Calculated properties

Calculations on gaseous (COF)2⁺ (doublet, cation of: oxalyl fluoride) with ωB97X-D3(BJ) yield a Hirshfeld charge q(F) per atom of 0.11 e, a Hirshfeld charge q(C) per atom of 0.36 e, a Hirshfeld charge q(O) per atom of 0.03 e, a Hirshfeld spin population on each F atom of 0.05, a Hirshfeld spin population on each C atom of 0.09 and a Hirshfeld spin population on each O atom of 0.36.

With ωB97X-D3(BJ), we obtain for gaseous c-C4H2F4⁺ (doublet, rearranged, cation of: 3,3,4,4-tetrafluorocyclobutene) a Hirshfeld charge q(F) per atom of 0.05 e and a Hirshfeld spin population on each F atom of 0.08.

With ωB97X-D3(BJ), we obtain for gaseous N2F2⁻ (doublet, in loosely held pieces, anion of: difluorodiazene) a Hirshfeld charge q(F) per atom of -0.43 e, a Hirshfeld charge q(N) per atom of -0.07 e, a Hirshfeld spin population on each F atom of 0.45 and a Hirshfeld spin population on each N atom of 0.05.

With ωB97X-D3(BJ), we obtain for gaseous C2F5Cl (name: chloropentafluoroethane) a Hirshfeld charge q(F) per atom of -0.07 e, a lowest C Hirshfeld atomic charge of 0.13 e, a max. Hirshfeld charge on one C atom of 0.19 e and a Cl Hirshfeld charge of 0.00 e.

With ωB97X-D3(BJ), we obtain for gaseous Hhfac (name: hexafluoroacetylacetone (enol)) a Hirshfeld charge q(F) per atom of -0.07 e, a minimum Hirshfeld atomic charge among C atoms with no attached H of 0.09 e, a maximum Hirshfeld charge on a single C atom with no attached H of 0.24 e, a Hirshfeld charge of the OH group of 0.02 e, a Hirshfeld charge of the CH group of -0.05 e and a Hirshfeld atomic charge of the O with no bonds to H of -0.21 e.

With ωB97X-D3(BJ), we obtain for gaseous CF3COOH⁺ (doublet, cation of: trifluoroacetic acid) a Hirshfeld charge q(F) per atom of 0.04 e, a lowest C Hirshfeld atomic charge of 0.30 e, a max. Hirshfeld charge on one C atom of 0.33 e, a Hirshfeld charge of the OH group of 0.25 e, a Hirshfeld atomic charge of the O with no bonds to H of 0.01 e and a lowest Hirshfeld spin population among the fluorine atoms of 0.04.

With ωB97X-D3(BJ), we obtain for gaseous CH3CF2⁺ (singlet, cation of: 1,1-difluoroethyl radical) a Hirshfeld charge q(F) per atom of 0.11 e, a Hirshfeld atomic charge of the C with no bonds to H of 0.42 e and a Hirshfeld charge of the CH3 group of 0.36 e.

With ωB97X-D3(BJ), we obtain for gaseous C2F5COF (name: pentafluoropropionyl fluoride) a Hirshfeld charge q(F) per atom of -0.06 e, a lowest C Hirshfeld atomic charge of 0.11 e, a max. Hirshfeld charge on one C atom of 0.21 e and an O Hirshfeld charge of -0.19 e.